Calculated properties

DFT-PBEsol gives a (11$\bar{2}$0)-oriented surface of rhombohedral cadmium zinc selenide (CdZnSe$_2$) (R3m) (8.3 Å film) an electron affinity of 4.16 eV.
DFT-HSE06 gives a two-dimensional (2D) nanosheet of Bi$_3$Sb$_3$Se$_4$Te$_5$ (remark: doubtful) an electron affinity of 4.28 eV.
DFT-HSE06 gives a sheet of Sb2Se2Te an electron affinity of 4.71 eV.
DFT-PBEsol gives the (010) surface of In2AlP3 (Cc) (6.1 Å film) an electron affinity of 4.88 eV.